DFT results

Σ5(310) boundary in Cu with interstitially co-segregated O (positions 1 and 2) and C (position 3) / PET-MAD (a learned potential, grain ang: 15, relaxed ang: 11) / segregation energy per defect: -0.865 eV / boundary energy: -1.11 J/m² / excess volume: 1.60 Å
S-doped Mo Σ3(112) GB (open and compact sites both substituted, 2-fold cell) / PET-MAD (a learned potential) / segregation energy per defect: -1.22 eV / boundary energy: -1.01 J/m² / excess volume: 1.12 Å
a (10-11) grain boundary in Ru with O in hole 2 / PET-MAD (a learned potential) / segregation energy per defect: -1.39 eV / boundary energy: -1.29 J/m² / excess volume: 0.617 Å
(10-11) grain boundary in Ru with interstitial C at site 2 / PET-MAD (a learned potential) / segregation energy per defect: -0.602 eV / excess volume: 0.443 Å
Σ5(210) boundary in iridium modeled in a 2-fold cell with an interstitial phosphorus impurity at site 1 / PET-MAD (a learned potential) / segregation energy per defect: -1.60 eV / boundary energy: 0.608 J/m² / excess volume: 0.605 Å
Σ3 twist (110) grain boundary in Mo with O in hole 2, in a 3-fold cell / PET-MAD (a learned potential) / segregation energy per defect: -1.20 eV / boundary energy: 0.38 J/m² / excess volume: 0.131 Å
a (10-15) grain boundary in Ru, second form, with S in hole 1 / LDA (VASP, on a learned potential's structure) / segregation energy per defect: -2.00 eV / boundary energy: 1.14 J/m²
Σ5(210) boundary in copper modeled in a 2-fold cell with an interstitial carbon impurity at site 1 / PET-MAD (a learned potential) / segregation energy per defect: -0.697 eV / excess volume: 0.424 Å
Σ5(210) boundary in cobalt modeled in a 2-fold cell with an interstitial nitrogen impurity at site 1 / PET-OMATPES (a learned potential) / segregation energy per defect: -0.529 eV / boundary energy: 1.21 J/m² / excess volume: 0.380 Å
a (10-13) grain boundary in Ru with its tight atom taken out / PET-MAD (a learned potential) / segregation energy per defect: -0.317 eV / boundary energy: 2.02 J/m² / excess volume: 0.515 Å
Σ3(111) grain boundary in Mo with C at interstitial site 1 / PET-MAD (a learned potential) / segregation energy per defect: -1.60 eV / boundary energy: 0.306 J/m² / excess volume: 0.364 Å
a Σ3(111) grain boundary in Cu with its roomy atom taken out and S for its tight atom, in a 3-fold cell / r²SCAN (our DFT code, on a learned potential's structure, mesh ang: 32) / segregation energy per defect: -0.218 eV / boundary energy: 0.723 J/m²
Σ = 13 (510) boundary in molybdenum with two atoms missing (one from the expanded site, one from the compressed site) / PET-MAD (a learned potential) / segregation energy per defect: -2.64 eV / boundary energy: 1.69 J/m² / excess volume: 0.154 Å
2-fold supercell of the Σ = 13 (510) CSL boundary in tungsten with C inserted in interstitial void 1 / PET-MAD (a learned potential) / segregation energy per defect: -2.94 eV / boundary energy: 1.30 J/m² / excess volume: 0.296 Å
a Σ7 twist (0001) grain boundary in Ru with C in hole 1 and S for its tight atom / PET-MAD (a learned potential) / segregation energy per defect: -1.11 eV / excess volume: 0.520 Å
Σ5(310) GB in Cu with interstitial Si at site 1 / PET-MAD (a learned potential) / segregation energy per defect: -0.0025 eV / excess volume: 0.792 Å
a Σ5(310) grain boundary in Cu with B in hole 1 / PET-MAD (a learned potential) / segregation energy per defect: -1.40 eV / boundary energy: -0.167 J/m² / excess volume: 0.473 Å
O-decorated Σ3(112) boundary in Cu (interstitial position 1, 3× supercell) / PET-MAD (a learned potential) / segregation energy per defect: -0.698 eV / excess volume: 0.351 Å
Σ5(210) grain boundary in Cu, second form, with its tight atom taken out / PET-MAD (a learned potential) / segregation energy per defect: -1.32 eV / boundary energy: 0.983 J/m² / excess volume: 0.333 Å
Σ13(510) W grain boundary with P at interstitial site 1 / r²SCAN / segregation energy per defect: -3.33 eV / excess volume: 0.541 Å
a Σ5(310) grain boundary in Mo with O in hole 3 and C for its roomy atom and O for its tight atom / PET-MAD (a learned potential) / segregation energy per defect: -2.12 eV / boundary energy: -4.83 J/m² / excess volume: 1.63 Å
S-doped Ir Σ3(112) grain boundary (interstitial sites 1 and 3 both occupied) / PET-MAD (a learned potential) / segregation energy per defect: -1.12 eV / excess volume: 1.98 Å